Compound  Space group  Functional  Effective mass of electrons [m_0]
triclinic C8H12N4  P-1  r2SCAN+D3(BJ)  3.64